Calculated properties

Task: estimate the hybrid DFT (HSE06) result for LiCuSnSe3 (Cm, no. 8).
Answer: cell volume per atom 24.6 Å³/atom

Q: What does DFT (r2SCAN) give for YIrP (P213, no. 198)?
A: The crystallographic density Dx is 9.05 g/cc, the E_compound − E_competing phases is -4 meV atom⁻¹, the E_coh per atom is 6.24 eV per atom and the electronic DOS g(EF) is 0.18 per eV per atom.

Q: What does DFT (r2SCAN) give for Th7Ru3 (P63mc, no. 186)?
A: The crystallographic density Dx is 11.81 g/cc, the E_compound − E_competing phases is -52 meV atom⁻¹, the E_coh per atom is 6.47 eV per atom and the electronic DOS g(EF) is 0.91 per eV per atom.

Task: estimate the r2SCAN+rVV10 result for Ta2BS2 (R-3m, no. 166).
Answer: majority-minus-minority spin polarisation of the current 0.0 %, root-mean-square band velocity at EF 6.79 10⁵ m/s, smallest principal plasma frequency 1.67 eV, resistivity × mean free path (ρλ) 18.1 10⁻¹⁶ Ω m², best-axis resistivity scaling figure of merit ρ0 × λ 12.8 10⁻¹⁶ Ω m² and resistivity–mean free path product along the least favorable axis 114.2 10⁻¹⁶ Ω m²